Computed values

* Ti4MnCo (P4/mmm): DFT (r2SCAN) log moment slope with log volume 1.39, hydrostatic bulk modulus 110 GPa
* TaMnSi (Amm2): DFT (r2SCAN) log moment slope with log volume 2.38, hydrostatic bulk modulus 170 GPa
* Ta2NbFe9 (R-3m): DFT (r2SCAN) log moment slope with log volume 1.38, hydrostatic bulk modulus 176 GPa
* FeCo6 (C2/m): DFT (r2SCAN) log moment slope with log volume 0.41, hydrostatic bulk modulus 204 GPa
* Fe3Ni5 (Cmmm): DFT (r2SCAN) log moment slope with log volume 0.40, hydrostatic bulk modulus 205 GPa
* Cu2MnTeO6 (R3): r²SCAN+U log moment slope with log volume 0.23, hydrostatic bulk modulus 159 GPa
* NbFe4Al3 (P4/mmm): DFT (r2SCAN) log moment slope with log volume 1.80, hydrostatic bulk modulus 135 GPa
* ScZr2Ir2 (Cmcm): DFT (r2SCAN) log moment slope with log volume 2.76, hydrostatic bulk modulus 157 GPa
* Zr2VPdN (P4/mmm): DFT (r2SCAN) log moment slope with log volume 1.38, hydrostatic bulk modulus 175 GPa
* CoInSn4 (C2/c): DFT (r2SCAN) log moment slope with log volume 1.87, hydrostatic bulk modulus 43.9 GPa
* WMnB2 (Amm2): DFT (r2SCAN) log moment slope with log volume 1.51, hydrostatic bulk modulus 275 GPa
* Fe7Ir (Im-3m): DFT (r2SCAN) log moment slope with log volume 0.57, hydrostatic bulk modulus 193 GPa
* BaRhGe (P4/nmm): r²SCAN+rVV10 log moment slope with log volume -1.71, hydrostatic bulk modulus 25.4 GPa
* YCo2Al3 (P6/mmm): DFT (r2SCAN) log moment slope with log volume 3.33, hydrostatic bulk modulus 115 GPa
* EuZn2Sb2 (P-3m1): r²SCAN+rVV10 log moment slope with log volume 0.00, hydrostatic bulk modulus 51.6 GPa
* Sc5CoCu4 (P4/mmm): DFT (r2SCAN) log moment slope with log volume 1.57, hydrostatic bulk modulus 96.1 GPa
* Ba8In (I4/mmm): DFT (r2SCAN) log moment slope with log volume 0.64, hydrostatic bulk modulus 9.0 GPa
* NiPd6Ag (P4/mmm): DFT (r2SCAN) log moment slope with log volume 1.09, hydrostatic bulk modulus 170 GPa
* Y2ScSb2 (P4/mbm): r²SCAN+rVV10 log moment slope with log volume 0.71, hydrostatic bulk modulus 71.3 GPa
* CaV2Ga4 (I4/mmm): DFT (r2SCAN) log moment slope with log volume 1.20, hydrostatic bulk modulus 89.7 GPa
* Ca8SnBi5 (I-4): r²SCAN+rVV10 log moment slope with log volume 1.44, hydrostatic bulk modulus 37.1 GPa
* LaFe2SiP (I4mm): DFT (r2SCAN) log moment slope with log volume 1.06, hydrostatic bulk modulus 89.0 GPa
* Fe2TiGa (Fm-3m): DFT (r2SCAN) log moment slope with log volume 1.44, hydrostatic bulk modulus 119 GPa
* HfCo4Ga3 (P4/mmm): DFT (r2SCAN) log moment slope with log volume 2.14, hydrostatic bulk modulus 167 GPa